rutile SnO2 (space group P42/mnm), +0.75% biaxial strain in the (110) plane by GLLB-SC => electron effective mass m* 0.24 m_e; vs experimental value: unstrained SnO2 (P42/mnm): electron mass = 0.3 m_e (density-of-states)
B3 ZnO, +1.8% [001]/[110] shear strain by r2SCAN => electron effective mass m* 0.18 m_e; vs experimental value: unstrained ZnO (phase not stated): electron mass = 0.24 m_e (single crystal, bare mass, magnetic field perpendicular to c, cyclotron resonance)
KCaF3 (space group Pm-3m, cubic) by PBE => electron effective mass m* 0.57 m_e
Al2TaNbO8 (space group Pnc2, orthorhombic), biaxial ε∥ = +0.75%, (100) plane by r2SCAN (remark: doubtful) => electron effective mass m* 1.12 m_e